Calculated properties

compound & space group & functional & remark & energy relative to the composition-weighted average of KI and KH in their Fm-3m forms [meV per atom] \\
\hline
K4HI3 & Pm-3m & AM05 & doubtful: the cell and its end members may not have kept one structure & 68.02 \\
K4H3I & #221 & DFT (LDA) & doubtful: the cell and its end members may not have kept one structure & 152.4 \\
K2HI & P4/mmm & DFT (LDA) & doubtful: the cell and its end members may not have kept one structure & 138.1 \\